Within optB88-vdW//r2SCAN+rVV10, bis(ethylbenzene)molybdenum adsorbed on a full inhibitor layer of ethanol (bound by EtOH → C2H5O* + ½ H2; 6.7 per nm²) on W(110) (clean surface) (1.48 nm² surface unit cell) (remark: not checked against measurements) is found to have a molecular ΔE_ads (negative for binding) of -0.95 eV.
MoCl5 adsorbed on a full inhibitor layer of (dimethylamino)trimethylsilane (bound by SiMe3(NMe2) + H* → SiC3H9* + C2H7N; 2.5 per nm²), less one molecule per cell, on amorphous Si₂N₂O (1.7 NH₂/nm², 3.4 OH/nm², 3.4 NH/nm²) (1.18 nm² surface unit cell) was studied in optB88-vdW//r2SCAN+rVV10 (remark: not checked against measurements; one patch of a glass that a learned potential made; the slab has a lower form), where its molecular ΔE_ads (negative for binding) equals -0.90 eV.